Simulation summary

[HSE] zincblende gallium(III) phosphide (F-43m), pair made of zinc at the gallium position and cadmium at the gallium position, charge -1, spin 1/2, about Cs symmetry, nucleus: P with 4 Ga at 2.36 to 2.37 Å, 7.55 Å from the atom with the most spin (remark: the isotropic part lacks core polarization): weakest principal phosphorus-31 hyperfine coupling = 1.18 MHz, median-magnitude eigenvalue of A(³¹P) = 1.64 MHz, largest-magnitude principal value of the ³¹P hyperfine tensor = 34.7 MHz